Calculated properties

ordered Sr0.5Ca0.5Ga3 (space group Pmm2) was studied in r2SCAN+rVV10, from the Fermi surface, where its average plasma frequency ω_p equals 3.85 eV. Within r2SCAN+rVV10, TlCa2BiTe4 (space group Pmmm) is found to have a ρ of 6.27 g cm⁻³, an energy relative to competing phases of 47 meV per atom, a cohesive energy of the solid of 3.51 eV/atom and a DOS(E_F) of 0.19 per eV per atom. Within r2SCAN, PrPd6Si4 (space group P-6m2) is found to have a volume of 15.6 Å³/atom. LiAl(CN2)2 (space group C2/c) was studied in HSE06, where its calculated band gap E_g equals 4.39 eV. Au3N (space group Pm-3m) was studied in r2SCAN, where its net magnetization equals 0.00 μ_B/atom. BaRhPdPt3 (space group P-6m2) was studied in r2SCAN, where its ρ equals 13.61 g cm⁻³, its energy relative to competing phases equals 65 meV per atom, its cohesive energy of the solid equals 5.22 eV/atom and its DOS(E_F) equals 0.79 per eV per atom. Within PBEsol, HfSiSe (space group P4/nmm) is found to have a resistivity ρ at 300 K of 18.0 μΩ-cm. Within r2SCAN+rVV10, PtRhSBr5 (space group P-1) (gap: HSE06, wavelength: 589, thickness: 500) is found to have a calculated Kane energy at the minimum direct band gap of 0.00 eV. Na2PbF6 (space group P-31m) was studied in r2SCAN (remark: without LO-TO splitting), where its highest optical phonon frequency at Γ equals 517 cm^-1. PdCu2H2 (space group I-4m2) was studied in r2SCAN, where its ΔE_f equals 0.07 eV/atom. Cs2RbSbO3 (space group P213) was studied in r2SCAN, where its ρ equals 4.50 g cm⁻³, its energy relative to competing phases equals 15 meV per atom and its cohesive energy of the solid equals 3.51 eV/atom. Within r2SCAN+rVV10, KNa5H5F (space group Pmmn) is found to have a net magnetization of 0.00 μ_B/atom.